Calculated properties

evGW@r2SCAN run on orthorhombic Ga₃AlP₂As₂ in Pmm2 finished: calculated smallest direct gap = 2.303 eV
optB86b-vdW run on hexagonal AgCuMn₂O₄ in P-6m2 (remark: not the ground state) finished: magnetic moment = 1.00 μB/atom
PET-OMAD-S (machine-learned potential) run on tetragonal ordered Sc₀.₆In₀.₄N in I4/mmm finished: elastic constant C44 = 120.3 GPa, Poisson's ratio (Hill average) = 0.236, longitudinal speed of sound in a polycrystal = 7.509 km/s, transverse speed of sound in a polycrystal = 4.417 km/s, elastic Debye temperature = 641.1 K
r2SCAN run on MgCd5Te6 in P3m1 finished: calculated band gap = 1.39 eV
PET-OMat-S (machine-learned potential) run on RbSrAs in P4/nmm (remark: without LO-TO splitting) finished: highest zone-center phonon = 148 cm-1
HSE06 run on BaSrFe2Rh2P4 in C222 finished: bulk modulus = 99 GPa
rVV10 run on monoclinic ordered Sn₀.₅Ge₀.₅S in Pm finished: lowest optical phonon at the zone centre (negative if imaginary) = 70.73 cm⁻¹, mean lattice thermal conductivity at 300 K = 2.200 W/(m K), mean lattice thermal conductivity at 300 K with a single isotope of each element = 2.236 W/(m K)
PBEsol run on monoclinic Mg₂Cd₄SeSTe₄ in Cm finished: longitudinal speed of sound in a polycrystal = 3.501 km/s, transverse speed of sound in a polycrystal = 1.689 km/s, elastic Debye temperature = 180.2 K
r2SCAN run on cubic Sc₃NbO in Pm-3m finished: resistivity at 300 K = 75.3 μΩ cm
PBEsol run on Ge3Si2C in I-4m2, at 10 GPa finished: volume = 16.4 Å³/atom
PBEsol run on ScGaAl2N4 in Pmm2 finished: static dielectric constant = 10.4
PBEsol run on cubic Hf₃SnO₈ in P-43m (remark: without LO-TO splitting) finished: highest zone-center phonon = 713 cm-1